Computed values

gaseous SI, name: sulfur monoiodide | B2GP-PLYP-D3(BJ)//ωB97X-D3(BJ) (remark: not checked against measurements) | first vertical ionization energy: 8.95 eV | vertical electron affinity EA_v: 2.36 eV | adiabatic electron affinity (AEA): 2.47 eV | VDE (anion): 2.50 eV
gaseous Hf(OiPr)4, name: tetraisopropoxohafnium | r2SCAN-D4//ωB97X-D3(BJ) (remark: not checked against measurements) | first vertical ionization energy: 8.21 eV | adiabatic IE: 8.30 eV
gaseous AlH3(thf), name: trihydrido(tetrahydrofuran)aluminium | r2SCAN-D4//ωB97X-D3(BJ) (remark: not checked against measurements) | first vertical ionization energy: 9.35 eV | adiabatic IE: 8.19 eV
gaseous Hf(NCO), name: (isocyanato)hafnium | r2SCAN-D4//ωB97X-D3(BJ) (remark: not checked against measurements) | first vertical ionization energy: 6.79 eV | adiabatic IE: 6.59 eV | vertical electron affinity EA_v: 0.68 eV | adiabatic electron affinity (AEA): 0.69 eV | VDE (anion): 0.92 eV
gaseous Al(NEt2)2, name: bis(diethylamido)aluminium | r2SCAN-D4//ωB97X-D3(BJ) (remark: not checked against measurements) | first vertical ionization energy: 6.76 eV | adiabatic IE: 5.58 eV | vertical electron affinity EA_v: 0.48 eV | adiabatic electron affinity (AEA): 1.06 eV | VDE (anion): 1.37 eV
gaseous Mo(OMe)3, name: trimethoxomolybdenum | r2SCAN-D4//ωB97X-D3(BJ) (remark: not checked against measurements) | first vertical ionization energy: 7.42 eV | vertical electron affinity EA_v: 0.21 eV | adiabatic electron affinity (AEA): 0.33 eV | VDE (anion): 0.39 eV
gaseous TaH2F, name: fluorodihydridotantalum | r2SCAN-D4//ωB97X-D3(BJ) (remark: not checked against measurements) | first vertical ionization energy: 8.24 eV | adiabatic IE: 7.90 eV | vertical electron affinity EA_v: 0.62 eV
gaseous SH(NMe2), name: (dimethylamido)hydridosulfur | CCSD(T)//ωB97X-D3(BJ) (remark: not checked against measurements) | first vertical ionization energy: 9.18 eV | adiabatic IE: 7.85 eV | EA_ad (anion is a loosely bound fragment complex): 0.11 eV | anion VDE (anion is a weakly bound complex of fragments): 2.68 eV
gaseous AlHMe2, name: hydridodimethylaluminium (DMAH) | ωB97M-V//ωB97X-D3(BJ) | first vertical ionization energy: 10.07 eV | adiabatic IE: 9.20 eV
gaseous AlMe(AsH3), name: (arsine)(methyl)aluminium | PBE0-D3(BJ)//ωB97X-D3(BJ) (remark: not checked against measurements) | first vertical ionization energy: 7.06 eV | adiabatic IE: 6.59 eV
gaseous TiBr3, name: titanium tribromide | CCSD(T)//ωB97X-D3(BJ) (remark: a large triples correction) | first vertical ionization energy: 8.67 eV
gaseous Mo(O)EtCl, name: chloro(ethyl)oxomolybdenum | ωB97M-V//ωB97X-D3(BJ) (remark: not checked against measurements; a ground state's spin is unsure) | first vertical ionization energy: 7.76 eV | adiabatic IE: 7.60 eV | vertical electron affinity EA_v: 0.58 eV | EA (adiabatic, to the rearranged anion): 2.44 eV